SbTlF₆ (space group R-3, #148) by HSE06 → θD from the mean sound velocity 102.4 K
Ag2SnCdCl6 (space group R3) by LDA (remark: without LO-TO splitting) → ω_max(Γ) 265 cm^-1
SrZnNBr (space group R-3m, #166) by LDA → formation energy per atom -1.1 eV per atom
Mo3Ag (space group P2/m) by HSE06 (remark: doubtful: it includes the strain energy of another functional's geometry) → formation energy per atom 0.5 eV per atom
HgBe3S3Se (space group R3m), -1% uniaxial strain along [11-20] by PBEsol (remark: doubtful) → static dielectric constant ε0 11
BaRu2BP (space group I4mm) by PBEsol → lowest zone-center optical phonon frequency (negative if imaginary) 80.36 cm^-1, phonon-limited basal-plane resistivity at 300 K 16.07 μΩ cm, phonon-limited resistivity along the c axis at 300 K 35.03 μΩ cm, electron-phonon coupling parameter 0.147, electron mean free path λ (300 K) 17.87 nm
In2Al4N3As3 (space group P3m1), on the lattice of Ga2Al4N3As3 by PBEsol → lowest zone-center optical phonon frequency (negative if imaginary) -38.62 cm^-1
TaWSi₂As₂ (space group P4mm, #99) by MS-PBEl → formation energy per atom -0.3 eV per atom
Cd2GeO4 (space group I-42m) by AM05 → formation energy per atom -1.3 eV per atom
ZrCoPtZn (space group F-43m, #216) by HSE06 → lowest zone-center optical phonon frequency (negative if imaginary) 134.7 cm^-1
HfPt₂Ni (space group P4/mmm, #123) by PBEsol → formation energy per atom -0.9 eV per atom
Zr3S2Se4 (space group P-3m1), -1% biaxial strain in the (0001) plane by SCAN+rVV10 → mean atomic volume 24 Å3/atom
Heusler Co2MnSb (space group Fm-3m) by r2SCAN → D(E) averaged from about 0.2 eV below to about 0.2 eV above EF 0.195 states/eV per atom, average Fermi velocity 8.206 10⁵ m/s, spin polarisation near the Fermi level 99.79 %, largest local magnetic moment (spin contribution) 3.667 μB
InSe (space group Pnnm) by r2SCAN → formation energy per atom -0.6 eV per atom; vs experimental value: InSe (phase not stated): formation enthalpy -28.2 kcal/mol, or -0.611 eV/atom (298 K, combustion calorimetry)
Sc₃NiAl₃Si₂ (space group P-62m, #189) by LDA (VWN) → calculated band-gap energy 0.0 eV
ordered AlP₀.₅Sb₀.₅ (space group Pmc2₁, #26) by PBE0 → calculated band-gap energy 2.1 eV